Computed values

Formula & Space group & Case & Method & Remark & IP [eV] \\
\hline
CdGeN2 & P3m1 & (11-20) facet, 9.8 Å film & DFT-PBEsol & - & 5.00 \\
Ti2N2ClBr & - & Br_{Cl} (q = 0) center in a sheet, 24-atom cell & hybrid DFT (HSE06) & doubtful & 6.89 \\